First-principles data

MgZn3S3Te (P3m1), Sb on the Te site, on 1 of 4 sublattice sites by DFT-PBEsol (remark: doubtful: the moment doesn't fit the electron count, so bands are partly filled on this k-mesh) => net μ_spin per cell 0.556 μ_B, highest spin moment of any atom 0.088 μ_B
Ca6N2AsP (Pmn21) by PET-MAD-S 1.6 (machine-learned potential) => volume 21.1 A^3/atom
2H-WSSe, freestanding sheet, 2-layer-thick film by DFT (LDA) => m_e* 0.60 m0
MoPI (P63mc) by DFT-r2SCAN => N(E) within ~0.4 eV of E_F 0.267 states/eV per atom
AlIn3P2AsSb (Pmm2) by DFT-PBEsol => bulk elastic modulus 60 GPa
TiSb2 (I4/mcm) by SCAN => N(E) within ~0.4 eV of E_F 0.384 states/eV per atom
Au2CuSn3 (P6_3/mcm), Ag on the Cu site, 16.7% Ag doping by PW91 => N(E) within ~0.4 eV of E_F 0.399 states/eV per atom
As4P3Br3, freestanding sheet by MS2 (remark: doubtful) => electron affinity 4.45 eV
HfTiS4 (C2/c), freestanding sheet, 2-layer-thick film by DFT-PBE => electron affinity 5.71 eV
Tl4InNbS6 (Cm) by MS2 (remark: doubtful: it includes the strain energy of another functional's geometry) => formation energy from the elements -0.52 eV per atom
C14 ScFe2 by DFT (LDA) => N(E) within ~0.4 eV of E_F 1.038 states/eV per atom, spin polarization near the Fermi level -0.85 %, highest spin moment of any atom 1.367 μ_B
bismuthyl iodide (Pnma) by DFT-PBEsol => static k value 27.8
Rb6ClBr5 (C2/m) by DFT-r2SCAN => lattice constant a 11.61 angstrom, b-axis lattice constant 8.197 angstrom, lattice parameter c 9.154 angstrom, density 3.811 g/cm^3, mean nearest-neighbour (NN) spacing 3.519 angstrom, average distance between Cl and its 8 nearest neighbours 3.524 angstrom
B2NP (R3m), (11-20) facet, 5.8 Å thick layer by DFT-PBEsol => electron affinity 4.27 eV
AlN, (10-10) film, about 14 Å thick, with In for the outermost Al by PBE0@PBE => electron affinity 3.51 eV
CdMnTe2 (P-3m1) by PET-OMat-S (machine-learned potential) => volume 26.8 A^3/atom
Ta (Im-3m) by DFT-r2SCAN => bulk elastic modulus 203 GPa [measured: bulk modulus = 200 GPa (300 K)]
LaOs2Si2 (I4/mmm), (1 0 0) facet, 8.4 Å thick layer by r2SCAN+rVV10 => calculated band gap 0.00 eV
WMo2VS8 (Imm2), neutral vacancy on the S sublattice (site 2 of 4), 24-site supercell by PBE+D3(BJ) => average outward relaxation of the first-neighbor shell around the defect 0.070 angstrom, largest host-atom relaxation distance 0.163 angstrom
rhombohedral indium zinc sulfide (R3m), freestanding sheet, 1L by r2SCAN+D4 (remark: doubtful) => work function 4.07 eV
FeYAsS (P4/nmm), (1 0 0) facet, 4.4 Å thick layer by DFT-PBE => ionisation energy 5.07 eV
MgMnZn2Cl8, freestanding sheet by DFT-r2SCAN => ionisation energy 6.90 eV
fluorite-type CoSi2 (Fm-3m), (110) surface, 9.4 Å film by rSCAN => N(E) within ~0.2 eV of E_F 0.539 states/eV per atom
CuGaTe2 (R3m), P substituting for Te (next to 1 Cu and 3 Ga), 12.5% P by vdW-DF-cx (remark: doubtful: the average over energy may be far from the value at the Fermi level itself, and can even change the other way) => N(E) within ~0.4 eV of E_F 0.187 states/eV per atom
ZnTlGaO4 (R3m), (11-20) surface, 6.8 Å film by SevenNet-0+D3(BJ) (machine-learned potential) => surface energy γ 0.99 J m⁻²
Mn2FeGe (Ama2), (100) surface, 8.3 Å film by rVV10 => work function 4.80 eV
rock-salt ZrN (Fm-3m), (110) surface, 9.8 Å film by DFT-PBEsol (remark: doubtful: it includes the strain energy of another functional's geometry) => surface energy γ 2.94 J m⁻²
B2CTe (P3m1) by rev-vdW-DF2 => volume 12.7 A^3/atom
Cd3SSeTe (Imm2), (0 1 0) facet, 8.9 Å thick layer by revTPSS (remark: doubtful: it includes the strain energy of another functional's geometry) => surface energy γ 0.25 J m⁻²
CoNiAl2 (P2_1), (1 0 0) facet, 9.1 Å thick layer by PET-OMat-S (machine-learned potential) => surface energy γ 1.82 J m⁻²
YP2 (Pnma) by DFT-r2SCAN => formation energy from the elements -1.06 eV per atom
hexagonal diamond tin (P6_3/mmc), (0001) facet, film thickness: 11.6 Å, termination: H by DFT-PBE => work function 4.54 eV